Computed values

| Compound | Symmetry | Case | Functional | Remark | Result |
|---|---|---|---|---|---|
| CuIrS2 | C2/m | (100) surface, 11.7 Å film | BLYP | - | electron affinity 3.18 eV |
| TiPdIn | P6<sub>3</sub>/mmc | - | DFT (PBEsol) | - | volume 16.8 Å³ per atom |
| Sr<sub>2</sub>IrNiO<sub>6</sub> | I4/m | - | DFT (PBEsol) | - | magnetic moment per atom 0.47 Bohr magnetons per atom |
| TiWCu(100) surface | P4/nmm | d<sub>slab</sub> = 7.8 Å | rMS-RPBEl | - | density of states N(E) averaged over approximately E<sub>F</sub> ± 0.2 eV 0.952 states/eV per atom |
| CuTa2O6 | P-1 | - | LDA+U | not the ground state | highest spin moment of any atom 0.671 μ_B |
| Au4GeBi2 | P21/m | - | HSE06 hybrid DFT | - | calculated electronic band gap 0.00 eV |
| RuAgF<sub>6</sub> | P-31c | - | r2SCAN0 | - | calculated gap between the highest occupied and lowest unoccupied levels 2.722 eV; highest spin moment of any atom 2.333 μ_B |
| Ta<sub>5</sub>Mo | C2/m | - | DFT (PBEsol) | without LO-TO splitting | maximum zone-center phonon frequency (no LO-TO splitting) 208 cm⁻¹ |